{"compound": "TiN(111), with a full layer of NH in the places of the next N versus methylated amorphous SiO2 (a model of SiOCH), with 2.8 Si-CH3 and 1.4 OH per nm²", "system": "initial uptake of bis(ethylcyclopentadienyl)ruthenium after the inhibitor (dimethylamino)trimethylsilane (100 Pa; a layer with a one-molecule gap in each cell wherever it stays, which leaves SiOCH with none), at 10 Pa precursor", "method": "transition-state theory on rev-vdW-DF2//r2SCAN+rVV10 (no better than guessing on published processes)", "remark": "this method missed its lab check on sticking probabilities; first steps on ideal surfaces, not a film's selectivity; one patch of a glass that a learned potential made; the slab may have a lower form; this approach missed its lab check on selectivity; uptake on NH-covered TiN may be too low; uptake on SiOCH may be too high", "log10 of the uptake rate on NH-covered TiN over that on SiOCH (250 °C)": -7.3, "log10 of the uptake rate on NH-covered TiN over that on SiOCH (350 °C)": -6.6}